Simulation summary

| compound | symmetry | case | theory | result | measured |
|---|---|---|---|---|---|
| BaZnAl2 | R-3m | - | DFT (r2SCAN) | heat of formation -0.21 eV/atom | - |
| Zn3SbI3 | Pm | As atom occupying a Sb lattice site (AsSb), 1-in-4 replacement | PET-MAD-S 1.6 (machine-learned potential) | substitution energy E_sub -0.48 eV | - |
| SrLa2Rh9 | R-3m | neutral Rh-site vacancy (VRh) (site 1 of 3), 36-atom cell, chemical potentials of the pure elements | DFT-PBEsol | E_f 1.67 eV | - |
| indium(II) selenide (InSe) | Cmcm | - | r2SCAN+D3(BJ) | m_h* (harmonic average over directions) 0.228 mₑ | InSe (hexagonal): hole mass = 0.5 m_e (in the basal plane) |